Simulation summary

crystal & system & functional & remark & result \\
\hline
interstitial C near SiO2 on the (0001)/(000-1) faces of 4H-SiC, model 3 & C-face 4H-SiC(000-1)/SiO2 interface 2, 5.4 Å on the 4H-SiC side, 1 C + 2 Si coordination for charge +2, 4 Si coordination for charge -2 & HSE & one site in one model; this method missed its lab check & optical transition level for charge +1 → 0 above EV of 4H-SiC 2.07 eV; Franck-Condon relaxation energy in charge state 0 after the vertical transition from +1 0.54 eV; optical transition level for charge 0 → +1 above EV of 4H-SiC 1.02 eV; Franck-Condon relaxation energy in charge state +1 after the vertical transition from 0 0.51 eV; offset ΔQ of the potential energy minima in the configuration coordinate diagram, +1/0 1.3 amu^½ Å \\
O_i near the Al2O3/4H-SiC(0001) interface & C-face 4H-SiC(000-1)/Al2O3 interface 2, 5.0 Å on the 4H-SiC side, 1 C + 2 Si coordination for charge +2, 3 Si coordination for charge -2 & HSE & one site in one model; this method missed its lab check; includes rebonding & optical transition level for charge +1 → 0 above EV of 4H-SiC 2.02 eV; Franck-Condon relaxation energy in charge state 0 after the vertical transition from +1 1.89 eV; offset ΔQ of the potential energy minima in the configuration coordinate diagram, +1/0 3.8 amu^½ Å \\